With r²SCAN, we obtain for Zr₃V₂Ga₃ [P6₃/mcm] a principal component of the electric field gradient at the zirconium site of -5.99 ×10²¹ V/m², an EFG asymmetry parameter η at the Zr site of 0.21, a modulus of the zirconium nuclear quadrupole coupling e²Qq/h of 25.5 MHz, a highest nuclear quadrupole resonance frequency of zirconium of 7.58 MHz, a principal component of the electric field gradient at the vanadium site of -3.38 ×10²¹ V/m² and an EFG asymmetry parameter η at the V site of 0.07.
Calculations on TaNb₁₂Sb₃ [Pmmm] with r²SCAN yield a Re(ε) at 633 nm of -0.66 and a dielectric loss factor ε″ at 633 nm wavelength of 28.